Simulation summary

| Crystal | Symmetry | Case | Functional | Remark | Result |
|---|---|---|---|---|---|
| non-crystalline In-Zn oxide of metal composition In:Zn = 1:2 | - | In atom (bonded to 6 O; 3.54 Å from the defect) at an O vacancy with two H 4.3 Å away (charge 0; as two H on metals; the missing O was bonded to 4 In; the metals nearest to the vacant site are In at 2.2 Å, In at 2.7 Å, In at 2.7 Å, In at 2.9 Å and Zn at 3.0 Å) | LAK on r²SCAN geometries | such values missed their lab check, which had only other elements; a learned potential made the glass; includes a lasting rearrangement of the glass | indium-115 quadrupolar coupling C_Q -123 MHz |
| clean ZrN(100) surface | - | ordered monolayer of the phosphonic acid C12H27O3P (R-PO(OH)2 → RPO3H* + ½ H2, R = dodecyl) | BEEF-vdW on rev-vdW-DF2 geometries | not checked against measurements; a small difference, which magnifies errors | energy change per molecule added on taking the packing density from 3.18 to 3.82 per nm² (negative if energy is released) -4.0 eV; energy change per molecule added on taking the packing density from 3.82 to 4.77 per nm² (negative if energy is released) -4.4 eV |
| Si2 Zr1 | Cmcm | F bound to the Zr vacancy, F next to 1 Si, host Si displaced off the lattice sites | PBEsol on rescaled r²SCAN geometries | not checked against measurements | vacancy trapping energy of interstitial fluorine neglecting zero-point energy (positive when trapping is favorable) 1.57 eV; F–vacancy binding energy (relative to interstitial F, positive for attraction, with r2SCAN ZPE correction) 1.57 eV |
| a shorted capacitor of wurtzite Ga0.67Sc0.33N (0001) between Hf(0001) electrodes | - | 8 cation planes thick, ordered alloy with zigzag chains of the rarer cation, hcp Hf strained to fit the film, single domain | r²SCAN+rVV10 | not checked against measurements; an interface reacted | out-of-plane zero-field polarization of the structure at the film center, relative to the layered hexagonal phase 117.6 μC/cm2; strain normal to the interface at the film's mid-thickness, taking bulk with the same in-plane lattice as zero 0.0 % |
| Cu(iPr-amd) adsorbed on Al/Cu-terminated η2-CuAl(001) (axes b < c < a) | - | iPr-amd: N,N'-diisopropylacetamidinate | optB88-vdW//rev-vdW-DF2 | the same calculation in rev-vdW-DF2 missed its lab check | chemisorption or physisorption energy (negative if bound) -4.44 eV; formation energy ΔEf with respect to solid copper and gaseous CH4, NH3 and H2 5.02 eV |
| non-crystalline InGaZnO4 | - | O atom (bonded to 4 In; 3.67 Å from the defect) at an O vacancy with one H 4.1 Å away (charge -1; as H on metal; the missing O was bonded to 2 Ga and 1 Zn; the metals nearest to the vacant site are In at 2.0 Å, In at 2.1 Å, In at 2.4 Å, Ga at 2.8 Å and Ga at 3.5 Å) | DFT (r2SCAN) | such values missed their lab check; a learned potential made the glass; it may ionize in a larger cell; metals trap two of the electrons, and in HSE06 such forms are almost never as stable as charge +1 | ¹⁷O quadrupolar coupling constant C_Q -1.14 MHz; asymmetry ηQ of the quadrupole coupling tensor 0.58 |
| clean Ir(111) | - | ordered monolayer of the phosphonic acid C18H39O3P (R-PO(OH)2 → RPO3* + H2, R = octadecyl), 4.49 molecules per nm², 2 per cell | r²SCAN+rVV10 on rev-vdW-DF2 geometries | not checked against measurements | surface work function prior to functionalisation 5.64 eV |
| AlCl3 adsorbed on Al-terminated Al3Ti(110) precovered with 17.9 Ti per nm² | - | 1.4 nm² cell | rev-vdW-DF2 | the surface itself rearranges; the program warned about an electronic state; an adsorbed state may be short-lived; it may split as it lands | closest Al(ads)–Ti(surf) contact 2.68 Å; closest Cl(ads)–Ti(surf) contact 2.66 Å; maximum Al-Cl bond length within the adsorbate 2.33 Å |
| AlMe2(OiPr) adsorbed on bare GaAs(110) | - | coverage 0.74 per nm², intact | r²SCAN+rVV10 | - | E_def,surf 0.48 eV; adsorbate strain energy (distortion/interaction analysis) 1.01 eV; adsorbate-slab interaction energy, excluding deformation energies -3.28 eV; E_ads,nl (nonlocal dispersion part of the adsorption energy) -0.51 eV |
| Si–N bond cleavage in SiF3-NHCH3 (a cluster model of SiCN) by HF in aqueous solution | - | 3 further explicit waters, etchant at 1 mol/L, associative path | ωB97M-V/SMD//B3LYP-D4 | this method missed its lab check; the change with temperature is unreliable; ωB97M-V's Si-N barriers are far below those from measured etch rates | ΔG‡(80 °C, largest rise from reactants or any earlier minimum) 78.5 kJ mol⁻¹; per-bond log10 TST rate (rate in s⁻¹) for 1 M etchant at T = 80 °C 1.3 |
| bare CoSi2(111), ending in a Si-Co-Si trilayer | - | ordered monolayer of the carboxylic acid C9H18O2 (R-COOH → RCOO* + ½ H2, R = octyl), 5.47 molecules per nm², 2 per cell | optB88-vdW on rev-vdW-DF2 geometries | not checked against measurements; noisy by about 0.05 eV | surface work function prior to functionalisation 5.31 eV |
| Mo2C | Pbcn | Bi migration by the vacancy mechanism, on Mo's site, paired with a vacancy of Mo, axes a < c < b | RPBE on r²SCAN geometries | the same calculation in r2SCAN missed its lab check | extrinsic diffusion activation energy (fixed vacancy concentration) 1.98 eV |